{"formula": "amorphous InGaZnO4 of low density (5.53 g/cm³)", "case": "O atom (neighbours In at 2.05 Å (which has 5 O), In at 2.11 Å (4 O), In at 2.12 Å (6 O); 3.26 Å from the defect) at an O vacancy (charge +1; the missing O was bonded to 3 In and 1 Ga; nearest metals In at 1.8 Å, Ga at 2.0 Å, In at 2.5 Å, In at 2.6 Å and Zn at 3.2 Å)", "xc": "LAK on r²SCAN geometries", "remark": "not checked against measurements; a learned potential made the glass; this form is never the stable one in HSE06", "¹⁷O a_iso [MHz]": -38.5, "smallest-magnitude principal component of the oxygen-17 hyperfine interaction [MHz]": -27.8, "oxygen-17 principal hyperfine parameter A of intermediate magnitude [MHz]": -28.2, "largest-magnitude principal value of the ¹⁷O hyperfine tensor [MHz]": -59.3}